Task: estimate the ωB97M-V//PBE0-D3(BJ) result for the gas-phase reaction Ir(allyl)(cod) + H2 → IrH(cod) + propene (cod: 1,5-cyclooctadiene) (remark: not checked against measurements).
Answer: reaction enthalpy change, ΔH_rxn (298 K) 117.8 kJ/mol, ΔrG (298 K, 1 bar) 96 kJ/mol, ΔrG (500 K, 1 bar) 81 kJ/mol and ΔrG (700 K, 1 bar) 68 kJ/mol

Task: estimate the rev-vdW-DF2 result for RuH(PF2)2* → RuH(PF2)* + PF2* on Ru(0001) (remark: this method puts whole depositions too far uphill).
Answer: reaction energy with each species adsorbed separately -0.02 eV

Q: What does DD-RSH-CAM give for Re on Ga's site in β-Ga2O3 (C2/m) (on the 4i site with 6 O neighbours at a mean 2.00 Å)?
A: The ZPL energy for electron capture by the +2 charge state is 3.29 eV, the Franck–Condon shift for electron capture at charge +2 is 1.11 eV, the mean phonon energy Eph for capture of an electron by the +2 charge state is 89 meV, the lower limit of the Huang-Rhys parameter for electron capture at q = +2 is 12.5, the classical activation energy for non-radiative electron capture by a centre of charge +2 is 1.07 eV and the vertical emission energy for radiative electron capture by the +2 state is 2.18 eV.

Task: estimate the r²SCAN+rVV10 result for the 6-cation-layer CeO2(100) slab (fluorite, Fm-3m) in vacuum (clean slab) (remark: not checked against measurements).
Answer: effective coordination number in cation layer 1 from the surface, averaged over both faces 5.3, effective coordination number in cation layer 2 from the surface, averaged over both faces 7.5 and effective coordination number in cation layer 3 from the surface, averaged over both faces 7.8

Task: estimate the r²SCAN+rVV10//rev-vdW-DF2 result for the surface reaction MoO_ad → Mo_ad + O_ad on C/Mo(110) (C precoverage 7.1 atoms nm⁻²) (surface cell area 1.12 nm²) (remark: the same calculation in rev-vdW-DF2 missed its lab check on clean surfaces' barriers; the surface itself rearranges; the layer rearranges into a lower form than its reference; the layer has a lower arrangement that the search missed; the layer rearranges into a higher form than its reference, and a lower one may exist; the search may have missed a lower arrangement of the layer; may include a further rebuilding of the surface; only an estimate, as no saddle converged).
Answer: reverse activation barrier from the separately adsorbed products 1.14 eV

Q: What does DFT-r2SCAN give for a hydroxyl's H at interstitial H (charge +1) in a-In-Zn-O (cation ratio In:Zn = 1:2) (remark: such values missed their lab check, which had only other elements; a learned potential made the glass; some sites aren't minima in HSE06; some sites include a lasting rearrangement of the glass)?
A: The mean abs(C_Q) for ²H over 8 sites is 0.218 MHz, the magnitude of the ²H NQCC C_Q, lowest of 8 sites is 0.134 MHz, the max abs(C_Q) for ²H over 8 sites is 0.301 MHz and the 1σ spread in the magnitude of C_Q(²H) across 8 sites is 0.061 MHz.

Task: estimate the LAK on r²SCAN geometries result for an O atom (bonded to 3 In and 1 Zn; 3.18 Å from the defect) at an O vacancy (charge 0; the missing O was bonded to 4 In; nearest metals In at 1.8 Å, In at 2.0 Å, In at 2.8 Å, In at 2.8 Å and In at 3.7 Å) in a-In-Zn-O (cation ratio In:Zn = 5:1) (remark: such values missed their lab check; a learned potential made the glass; the structure isn't a minimum in HSE06; it may ionize in a larger cell; includes a lasting rearrangement of the glass).
Answer: ¹⁷O quadrupolar coupling constant C_Q -2.58 MHz

Task: estimate the PBE0-D3(BJ)/SMD//B3LYP-D4 result for the aqueous cleavage of the Ge-Si bond of GeF3-SiH3 (a cluster model of SiGe) by water (3 further explicit waters, in pure water, an alternative to the lowest path found, associative path) (remark: this method missed its lab check; ωB97M-V's barriers for Ge and SiGe are far above those from measured etch rates).
Answer: Gibbs free energy of activation ΔG‡ at 25 °C for the greatest climb from the reactants or any previously reached minimum 184.0 kJ/mol

Q: What does HSE06 on r²SCAN geometries give for an O atom (bonded to 1 In and 2 Ga; 3.23 Å from the defect) at an O vacancy (charge 0; the missing O was bonded to 2 In and 1 Ga; nearest metals In at 1.8 Å, In at 2.3 Å, Ga at 3.0 Å, Ga at 3.1 Å and Ga at 3.3 Å) in a-In-Ga-O (cation ratio In:Ga = 1:1) (remark: such values missed their lab check; a learned potential made the glass; the sign means little, as η is near 1)?
A: The ¹⁷O quadrupolar coupling constant C_Q is 4.88 MHz.

Q: What does r²SCAN + Boltzmann transport with a constant mean free path give for TiNiAs (Pnma) (r2SCAN structure, axes b < a < c) (remark: this method missed its lab check; a component's sign depends on the scattering that is assumed; the bands' parts of the mean Hall coefficient nearly cancel, so unequal scattering could change even its sign)?
A: The normal Hall coefficient at 295 K (low field along a, negative for n-type conduction) is 2.13 ×10⁻¹⁰ m³/C, the ordinary Hall effect (OHE) coefficient in a weak b-axis magnetic field at 295 K (negative for electrons) is 0.750 ×10⁻¹⁰ m³/C, the low-field ordinary Hall coeff. (295 K, B ∥ c, n-type negative) is -0.053 ×10⁻¹⁰ m³/C and the ordinary ⟨RH⟩ (295 K, B → 0, orientation average) is 0.942 ×10⁻¹⁰ m³/C.

Q: What does DFT-r2SCAN give for an O atom (bonded to 2 Ga and 2 Zn at 1.94 to 2.05 Å) in amorphous In-Ga-Zn oxide (In:Ga:Zn = 4:2:3) (defect-free, quenched sample 1) (remark: such values missed their lab check; a learned potential made the glass)?
A: The ¹⁷O quadrupolar coupling constant C_Q is -1.88 MHz and the asymmetry parameter of the nuclear quadrupole interaction is 0.69.

Q: What does r²SCAN-D4//ωB97X-D3(BJ) give for the gas-phase abstraction Pt(CH3)2(cod) + Cl → Pt(cyclo[CH2CH2CHCHCH2CHCHCH])(CH3)2 + HCl (cod: 1,5-cyclooctadiene) (remark: the same calculation in ωB97M-V missed its lab check on transition metals' reaction enthalpies)?
A: The enthalpy change from reactants to products at 298 K is -77.4 kJ/mol.

Q: What does r²SCAN+rVV10 give for the reaction RuO4 → RuO3* + O* at a full inhibitor layer of CF3COOH (bound by CF3COOH → C2O2F3* + ½ H2; 6.1 per nm²), less one molecule per cell, on bare Cu(111) (1.48 nm² cell) (remark: the inhibitors move aside, over an unknown barrier)?
A: The length of the reacting Ru–O bond in the transition-state structure is 2.41 angstrom, the length of the reacting Ru–Cu bond in the transition-state structure is 2.56 angstrom and the length of the reacting O–Cu bond in the transition-state structure is 1.89 angstrom.

Task: estimate the DFT-r2SCAN result for an O atom (bonded to 2 Ga and 1 Zn; 2.86 Å from the defect) at an O vacancy holding one H (charge -1; as H on metal; the missing O was bonded to 1 In, 1 Ga and 1 Zn; nearest metals In at 2.0 Å, Zn at 2.0 Å, Ga at 2.0 Å, Ga at 3.0 Å and Zn at 3.7 Å) in amorphous InGaZnO4 with a low mass density of 4.75 g cm⁻³ (remark: such values missed their lab check; a learned potential made the glass; it may ionize in a larger cell; metals trap two of the electrons, and in HSE06 such forms are almost never as stable as charge +1).
Answer: ¹⁷O quadrupolar coupling constant C_Q 4.76 MHz and asymmetry parameter of the nuclear quadrupole interaction 0.10

Q: What does PBEsol on r²SCAN geometries give for an extra Sn atom in amorphous TiN (relaxed from the largest voids, mean over sites) (remark: not checked against measurements; a learned potential made the glass; the glass settled further at some sites)?
A: The heat of solution relative to bulk Sn is 1.02 eV.

Q: What does HSE06 on r²SCAN geometries (VASP) give for interstitial Au atom at a coherent twin interface on the (111) plane of Ge (Fd-3m) (defect charge +1, most favorable bulk site taken as zero) (remark: not checked against measurements; the reference site may not be converged)?
A: The relative energy of the site adjacent to 6 germanium atoms at a distance of 1.6 Å from the middle of the fault is -0.100 eV.

Task: estimate the PBEsol ΔSCF on r²SCAN+rVV10 geometries result for a C atom (in C5H14AlO; bonded to 3 H and Al; one of 2 alike) of reacted AlMe2(OiPr) (turned into C5H14AlO (with H from the slab, on O)) on TiN(111), with a full layer of O in the places of the next N, and H on one O in three (coverage 1.08 per nm²) (remark: not checked against measurements; an idealized termination; other products may be lower; the hole is probably overscreened in this small cell).
Answer: C 1s binding energy shift relative to C bonded to 3 H and Al in gas-phase dimethylaluminum isopropoxide, after adding the work function of the adsorbate-free surface -1.67 eV

Task: estimate the DFT-r2SCAN result for heavily doped SiGe (F-43m) with 0.926% substitution of Ge by C ([C] = 2.2×10²⁰ cm⁻³) (chemically ordered alloy, periodic neutral impurities, r2SCAN lattice of the undoped host, spin-orbit coupling neglected) (remark: not checked against measurements).
Answer: ΔE_VBM (doped minus undoped, host cores aligned) -0.006 eV, retained spectral weight at the valence band maximum (VBM) 98 %, C contribution to the valence band maximum 0.4 %, doping-induced conduction band edge shift (aligned at the host cores) -0.008 eV, Bloch character retained by the conduction band edge 98 % and CBM weight on C 0.3 %

Task: estimate the PBE0-D3(BJ)//ωB97X-D3(BJ) result for gaseous HfCl3(NH2) (name: amidotrichlorohafnium) (remark: not checked against measurements).
Answer: vertical ionization potential 10.19 eV, first adiabatic ionization energy 9.71 eV, vertical electron affinity EA_v 0.15 eV, adiabatic EA 0.63 eV and VDE of the anion 2.15 eV

Task: estimate the optB86b-vdW result for a bilayer of α-In2Se3 (fourfold side down) on α-In2Se3 (fourfold side up) midway between AcBbA BaAcB and AcBbA CbBaC stacking (sites lettered from the bottom, anions in capitals) (remark: not checked against measurements; sensitive to the choice of valence shells).
Answer: energy relative to AcBbA BaAcB stacking 16.33 meV per unit cell and interlayer distance between facing atomic planes 3.164 angstrom

Task: estimate the r²SCAN+rVV10 result for the reaction Si3H8(g) → SiH(SiH3)2* + H* (dissociative adsorption; SiH(SiH3)2 goes to the Ge atom and H to the Si atom) at the two atoms of one dimer (bare Si and bare Ge) on clean Si(001) 2×1 (2.36 nm² surface cell).
Answer: ZPE correction to the activation barrier, relative to the adsorbed state -0.01 eV, ZPE correction to the apparent activation barrier, measured from the separated reactants -0.01 eV, ΔZPE_ads before reaction 0.00 eV and ZPE(product) − ZPE(separated reactants) 0.02 eV

Q: What does transition-state theory on optB88-vdW//r²SCAN+rVV10 (no better than guessing on published processes) give for the initial uptake of tricarbonyl(trimethylenemethane)ruthenium after the inhibitor acetic acid (100 Pa; a layer with a one-molecule gap in each cell wherever it stays) on wurtzite CoO(0001) with 5.7 bridging OH per nm² (a model of cobalt's native oxide) versus amorphous SiO2 with 4.1 OH per nm² (p_precursor = 10 Pa) (remark: r2SCAN+rVV10 missed its lab check on sticking probabilities; first steps on ideal surfaces, not a film's selectivity; one patch of a glass that a learned potential made; the reference surface relaxed to a lower form; the slab has a lower form; this approach missed its lab check on selectivity; this method nearly closes the oxide's gap; uptake on oxidised Co may be too high)?
A: The log₁₀ of the uptake-rate ratio of oxidized Co to SiO2 at 150 °C is -1.3.

Q: What does one-shot HSE06 on r²SCAN+rVV10 orbitals and geometries give for an unsupported 8-cation-layer (011) slab cleaved from ferroelectric o-Hf0.5Zr0.5O2 (Pca21) (Ps along c, interleaved Hf and Zr atomic layers, double-sided NH3 adsorption, 1 per side per 37 Å² cell) (remark: not checked against measurements; it may have no barrier to the lower form; sensitive to the arrangement of H; only metastable; the k-mesh can miss a band edge)?
A: The ionization energy I at the face with positive polarization charge is 4.36 eV, the IP (P⁻ surface) is 6.44 eV, the Eea (positively polarised face) is 1.28 eV, the electron affinity of the negative polar surface is 3.36 eV and the computed band gap (counting any surface states) is 3.08 eV.

Task: estimate the r²SCAN+rVV10 result for single Al atom on free-standing ML 1H-WSe2 with one empty Se column (remark: not checked against measurements; assumes that the spin changes freely).
Answer: barrier to cross the sheet from its landing position 1.93 eV

Task: estimate the DFT-r2SCAN result for polar orthorhombic ZrO2 containing Ge on 3.12% of cation sites and uncompensated V_O on 3.12% of O sites (unstressed, one Zr31GeO62 SQS, uniform polarization inversion, SA-type oxygen displacement across the cation planes, Pbcm structure on the path) (remark: not checked against measurements).
Answer: polarization switching barrier 134.4 meV per formula unit, energy difference between the reversed and initial states at fixed dopant positions 24.9 meV per formula unit and Psp (half the switching charge along c) 70.1 μC/cm2

Q: What does ωB97X-D3(BJ) give for gaseous NbF4(NCO) (name: tetrafluoro(isocyanato)niobium)?
A: The zero-point vibrational energy is 0.615 eV and the largest harmonic wavenumber is 2366 cm^-1.

Task: estimate the PBEsol on r²SCAN geometries result for an O vacancy (1.2 Å outside the electrode's outer plane; nearest its centre are Al at 1.6 Å, Mo at 1.9 Å and Mo at 2.0 Å) in a stack of a-Al2O3 between two Mo(110) contacts (6.2 extra O/nm²) (remark: atoms' shifts narrowly missed their lab check; one small model of the interface; the stack has a lower, rebuilt form).
Answer: defect-induced initial-state Al 2p core-level shift for one atom 1.6 Å from the defect center 0.05 eV, defect-induced initial-state Mo 3d core-level shift for one atom 1.9 Å from the defect center -0.16 eV, defect-induced initial-state Mo 3d core-level shift for one atom 2.0 Å from the defect center -0.33 eV, defect-induced initial-state Mo 3d core-level shift for one atom 2.3 Å from the defect center -0.15 eV, defect-induced initial-state O 1s binding-energy shift for one atom 2.7 Å from the defect center (3rd highest value among 3 site types at that distance) 0.01 eV and initial-state O 1s binding-energy shift caused by the defect (mean over 2 atoms 2.7 Å from the defect's centre, the 2nd highest in value of 3 sorts there) 0.17 eV

Q: What does DFT-PBEsol give for Y:ZrO2 (polar Pca2_1, 12.5% cation substitution, adjacent cation planes ⊥ a filled in sequence, compensating vacancies on 3.12% of O sites) (zero stress, Zr28Y4O62 supercell, homogeneous switching with the polar and spacer layers exchanging roles) (remark: the same calculation in r2SCAN+rVV10 missed its lab check; the polar phase is strongly distorted; real films switch at far lower fields)?
A: The theoretical intrinsic coercivity from the steepest slope of the polarization-reversal path, forward is 6.6 MV/cm and the intrinsic coercive field for backward switching, from the steepest slope of the energy path is 4.7 MV/cm.

Task: estimate the r²SCAN+rVV10 with HSE06 band edges result for the Ru_i defect in ordered In0.75Al0.25As (P-43m) (alloy with ordered site occupancies) (remark: a lower state may be missing).
Answer: most positive thermodynamically stable charge state 2 e and lowest stable charge state q 0.00 e

Q: What does CCSD(T)//ωB97X-D3(BJ) give for gaseous MeNH2 (name: methylamine)?
A: The vertical ionization potential is 9.74 eV and the first adiabatic ionization energy is 9.01 eV.

Task: estimate the harmonic transition-state theory on RPBE//rev-vdW-DF2 result for Al(CH3)2Cl(ads) → Al(CH3)2(ads) + Cl(ads) on θ-CuAl2(001) (Al termination, N precoverage 10.9 nm⁻²) (surface cell area 1.46 nm²) (remark: the surface itself rearranges; may include a further rebuilding of the surface; any barrier to entering the layer is left out).
Answer: log10 of the unblocked reaction probability per gas-surface encounter at 300 °C (no blocking by the layer) -1.6

Task: estimate the DFT-r2SCAN result for a Ga atom (neighbours O at 1.93, 1.94, 1.97, 1.97 and 1.98 Å; nearest metal Ga at 2.84 Å; 2.22 Å from the defect) at interstitial H (charge 0; as unbonded H; nearest metals Ga at 2.2 Å, Ga at 2.9 Å, Ga at 3.0 Å, Ga at 3.1 Å and Ga at 3.1 Å) in a-In-Ga-O (cation ratio In:Ga = 1:5) (remark: a learned potential made the glass; this form is never the stable one in HSE06).
Answer: atomic s spin population ρs in the PAW sphere -0.006 electrons, p-electron spin moment of the atom within its PAW sphere 0.002 electrons and d-projected spin population within the atomic PAW sphere 0.012 electrons